DFT results

[LDA] Zr2CO [Fd-3m]: volume = 12 Å³/atom